{"compound": "YPSe4", "system": "Sb substituting for P in a sheet, 1 in 6", "method": "HISS+SOC", "electron affinity [eV]": 4.4}
{"compound": "monoclinic Co2Ge3O8(100) slab", "space_group": "#12", "system": "4.8 Å thick layer", "method": "HISS", "electron affinity [eV]": 2.0}
{"compound": "cubic MnCo2Sn", "space_group": "#225", "system": "Bi_Sn, 1 of 8 replaced", "method": "r2SCAN", "remark": "doubtful", "net spin moment of the cell [μB]": 42.1}
{"compound": "orthorhombic Na5LiBi2O8", "space_group": "#65", "method": "HLE16", "remark": "doubtful", "hole mass (harmonic mean over directions) [m_e]": 3.477}
{"compound": "monoclinic VIr2Te6", "space_group": "#12", "method": "PBEsol+DMFT", "calculated band gap [eV]": 0.0}
{"compound": "monoclinic PtPd2Au(11-20) slab", "space_group": "#12", "system": "4.2 Å thick layer", "method": "r2SCAN", "mean distance to the nearest neighbour [Å]": 2.689, "distance between the film's outermost nuclei [Å]": 2.868, "shortest distance between two atoms [Å]": 2.488}
{"compound": "hexagonal Zr2SbP(11-20) slab", "space_group": "#194", "system": "3.8 Å thick layer", "method": "PBEsol", "surface energy [J/m2]": 1.4}
{"compound": "monoclinic Pb3S2Se(100) slab", "space_group": "#11", "system": "14.6 Å thick layer", "method": "HSE06", "ionization potential [eV]": 5.0}
{"compound": "monoclinic SrPbCdO2Cl2", "space_group": "#8", "system": "Br_Cl (next to 2 Cd and 2 Sr), 1 of 8 replaced", "method": "HSE06", "substitution energy [eV]": 0.3}
{"compound": "KTl4Br5", "space_group": "Immm", "system": "S substituting for Br (site 1 of 3), 1 in 15", "method": "HSE06", "calculated widest gap near the Fermi level [eV]": 2.737, "calculated gap between filled and empty levels [eV]": 0.000}
{"compound": "rhombohedral MgIn2SnO6", "space_group": "#146", "system": "V_Sn (q = 0), vs. pure elements, 40 atoms/cell", "method": "LDA", "remark": "doubtful: it includes the strain energy of another functional's geometry", "formation energy [eV]": 11.8}
{"compound": "orthorhombic Sc6Ag5Sn(001) slab", "space_group": "#71", "system": "7.2 Å thick layer", "method": "rev-vdW-DF2", "calculated band gap [eV]": 0.0}
{"compound": "hexagonal Mg2Ge(10-10) slab", "space_group": "#189", "system": "6.2 Å thick layer", "method": "r2SCAN+SOC", "surface energy [J/m2]": 0.9}
{"compound": "Ca3InO", "space_group": "P63/mmc", "system": "(11-20) surface, 10.2 Å film", "method": "HSE06", "calculated band gap [eV]": 0.0}
{"compound": "monoclinic Sc3BiS6", "space_group": "#11", "method": "r2SCAN", "volume [Å³/atom]": 21}
{"compound": "Hf5Ga2Sb", "space_group": "Fmmm", "system": "neutral Sb-on-Ga antisite, 32-atom cell", "method": "N12", "density of states within about 0.4 eV of the Fermi level [states/eV per atom]": 0.937}
{"compound": "Ti3GaO6", "space_group": "R3", "method": "MACE-MPA-0 (machine-learned potential)", "transverse speed of sound in a polycrystal [km/s]": 3.588, "elastic Debye temperature [K]": 547.5}
{"compound": "monoclinic Ti4Nb3N7", "space_group": "#12", "system": "C_i (q = 0), vs. pure elements, 42 atoms/cell", "method": "HSE06", "remark": "doubtful: it includes the strain energy of another functional's geometry", "formation energy [eV]": 4.6}
{"compound": "Zr8N3O2", "space_group": "C2/m", "system": "(110) surface, 11.0 Å film", "method": "PBEsol", "work function [eV]": 3.1}
{"compound": "monoclinic Cd3HgSe4", "space_group": "#6", "system": "V_Se (q = 0) (site 3 of 4), vs. pure elements, 32 atoms/cell", "method": "PBEsol", "formation energy [eV]": 1.8}
{"compound": "monoclinic SrBi2O4", "space_group": "#12", "system": "Y_Bi (site 1 of 2), with 25% yttrium", "method": "rVV10", "calculated widest gap near the Fermi level [eV]": 1.969, "calculated gap between filled and empty levels [eV]": 1.969}
{"compound": "monoclinic TiNi3Si8", "space_group": "#12", "system": "Al_Si (site 2 of 4), 1 of 24 replaced", "method": "r2SCAN", "lattice constant a [Å]": 6.457, "lattice constant b [Å]": 3.729, "lattice constant c [Å]": 13.98, "mean distance from the doped site to its 10 nearest neighbours [Å]": 2.570, "change in volume per atom [%]": 0.340}
{"compound": "rhombohedral HfAuN", "space_group": "#166", "system": "Cu_Au, 1 of 8 replaced", "method": "PBEsol", "substitution energy [eV]": 1.0}
{"compound": "monoclinic PbCd3Se3S", "space_group": "#8", "method": "HSE06", "formation energy [eV/atom]": -0.7}
{"compound": "BaYCuSe3", "space_group": "P21/m", "system": "(010) surface, 4.1 Å film", "method": "PBEsol", "ionization potential [eV]": 4.8}
{"compound": "Ti4SnN2O", "space_group": "Amm2", "method": "r2SCAN", "volume [Å³/atom]": 12}
{"compound": "trigonal WMo2AlN4", "space_group": "#156", "method": "MACE-MPA-0 (machine-learned potential)", "remark": "without LO-TO splitting", "highest zone-center phonon [cm-1]": 656}
{"compound": "orthorhombic SrCaMgP2(010) slab", "space_group": "#36", "system": "8.2 Å thick layer", "method": "PBEsol", "electron affinity [eV]": 2.0}
{"compound": "KNa2P", "space_group": "Pmmn", "system": "(100) surface, 9.8 Å film", "method": "HSE12", "calculated smallest direct gap [eV]": 1.069}
{"compound": "monoclinic CdSnZnO3", "space_group": "#11", "method": "PBEsol", "calculated smallest direct gap [eV]": 1.417}
{"compound": "Sn4SSe7", "system": "sheet", "method": "SCAN+rVV10", "remark": "doubtful", "ionization potential [eV]": 6.3}
{"compound": "ScHfPtPd", "space_group": "F-43m", "system": "neutral Sc-on-Hf antisite, 32-atom cell", "method": "r2SCAN", "mean outward shift of the defect site's first shell of neighbours [Å]": 0.105, "largest shift of a host atom [Å]": 0.120}